DFT results

Ir$_4$Ag$_2$B$_3$ (iridium silver boride) [Amm2] / DFT (r2SCAN) / Bader volume averaged over Ir sites: 15.6 Å3 / Bader volume averaged over Ag sites: 16.0 Å3 / Bader volume averaged over B sites: 6.1 Å3
intermetallic In$_4$Sn [C2/m] / DFT (r2SCAN) / Bader volume averaged over In sites: 26.1 Å3 / Bader volume averaged over Sn sites: 29.0 Å3
NiAsS (nickel arsenic sulfide) [Pmn2$_1$] / DFT (r2SCAN) / Bader volume averaged over Ni sites: 10.8 Å3 / Bader volume averaged over As sites: 17.8 Å3 / Bader volume averaged over S sites: 18.7 Å3
Y3NiAl2 [Pnma] / DFT (r2SCAN) / Bader volume averaged over Y sites: 18.7 Å3 / Bader volume averaged over Ni sites: 25.8 Å3 / Bader volume averaged over Al sites: 30.3 Å3